{"compound": "Ruddlesden-Popper barium orthostannate", "system": "applied [110]–[001] shear of +3%", "method": "PET-MAD-S 1.6 (machine-learned potential)", "energy relative to the unstrained cell [meV/atom]": 2.269, "shear stress [GPa]": 1.493}
{"compound": "MgHg₃Se₂Te₂", "space_group": "Cmm2", "system": "lattice fixed to that of MgCd₃Se₂Te₂", "method": "hybrid DFT (HSE06)", "calculated smallest direct gap [eV]": 0.710, "median energy of the optical transitions [eV]": 3.862}
{"compound": "MnB4", "space_group": "Immm", "system": "-2.4% biaxial strain in the (100) plane", "method": "DFT (r2SCAN)", "net magnetic moment [μB/atom]": 0.13}
{"compound": "MnCo₅Ga₆", "space_group": "Cmmm", "system": "lattice fixed to that of MnCo₅Al₆", "method": "optPBE-vdW", "density of states within about 0.4 eV of the Fermi level [states/eV per atom]": 0.628, "spin polarisation near the Fermi level [%]": -27.17, "largest spin moment on one atom [μB]": 1.102}
{"compound": "Bi₂Te₃ (bismuth telluride)", "system": "isolated sheet", "method": "PBEsol+D3", "calculated smallest direct gap [eV]": 1.102}
{"compound": "V2PtAuNi8", "space_group": "P-4m2", "method": "DFT (r2SCAN)", "remark": "doubtful: it includes the strain energy of another functional's geometry", "formation energy [eV/atom]": -0.11}
{"compound": "Y₆As₂Sb₃Bi", "space_group": "C2/m", "method": "PET-OMAD-S (machine-learned potential)", "formation energy [eV/atom]": -1.27}
{"compound": "COTe", "space_group": "R3m", "method": "PBEsol+D3(BJ)", "bulk modulus [GPa]": 9}